Task: estimate the r²SCAN+rVV10 shifted to the HSE06 gap result for CrSCl in Pmmn.
Answer: direct optical absorption coefficient α at λ = 589 nm 7.2 per μm

Task: estimate the r²SCAN with HSE06 band edges result for Cl on O's site in InGaO3 in R-3 (in the growth that favours it most) (remark: further charges may be stable).
Answer: defect formation energy ΔH_D,q (q = +1, E_F = E_V) -0.93 eV

Q: What does r²SCAN+rVV10 with HSE06 band edges give for anti-Ruddlesden-Popper Ca₄P₂O(001) on top of orthorhombic Cd₂GeAs₄(001)?
A: The barrier height for holes going from Ca₄P₂O to Cd₂GeAs₄ is -0.66 eV and the barrier height for electrons going from Cd₂GeAs₄ to Ca₄P₂O is 0.65 eV.

Task: estimate the HSE06 hybrid DFT result for Ni replacing Si (NiSi) in amorphous Si₃N₄ (mean of the individual site values) (remark: this method failed its lab check in oxides; a learned potential made the glass).
Answer: effective correlation energy U_eff at q = -2 2.22 eV